r2SCAN+D3(BJ) predicts that trigonal NbTiPtSe6 (P3m1) has a formation energy per atom of -0.89 eV per atom. PET-OMat-S (machine-learned potential) predicts that monoclinic PbMg3TeSSe2 (Cm) has a formation energy per atom of -0.95 eV per atom. DFT (PBEsol) predicts that trigonal Cd2ZnSSe2 (P3m1) has a formation energy per atom of -0.60 eV per atom. PET-MAD-S 1.6 (machine-learned potential) gives CdGa2SnAs4 (I-42m) a formation energy per atom of -0.30 eV per atom. DFT (LDA) predicts that trigonal ordered SiSe0.5S1.5 (P-3m1) has a formation energy per atom of -0.63 eV per atom. revTPSS gives cubic ScCu4In (F-43m) (remark: doubtful: it includes the strain energy of another functional's geometry) a formation energy per atom of -0.29 eV per atom. PET-OMat-S (machine-learned potential) gives rhombohedral Li4SrSb2 (R-3m) a formation energy per atom of -0.78 eV per atom. revTPSS predicts that monoclinic Sr2CaSSe2 (C2/c) (remark: doubtful: it includes the strain energy of another functional's geometry) has a formation energy per atom of -2.19 eV per atom. PET-OMat-S (machine-learned potential) predicts that tetragonal Pd2AuAl (P4/mmm) has a formation energy per atom of -0.63 eV per atom. hybrid DFT (HSE06) predicts that A15 Zr3Au (Pm-3n) has a formation energy per atom of -0.35 eV per atom. r2SCAN+SOC predicts that monoclinic Ta2TiN3 (Cm) has a formation energy per atom of -1.41 eV per atom. DFT (LDA) gives tetragonal Cs2AlH5 (P4/mmm) a formation energy per atom of -0.48 eV per atom. r2SCAN+SOC gives monoclinic TaWC (Cm) a formation energy per atom of -0.40 eV per atom. r2SCAN-L gives orthorhombic Mo3B4 (Immm) a formation energy per atom of -0.38 eV per atom. DFT (PBEsol) predicts that trigonal ordered K0.5Li0.5BeBi (P-3m1) has a formation energy per atom of -0.09 eV per atom. rVV10 gives InGaSSe (R3m) a formation energy per atom of -0.57 eV per atom.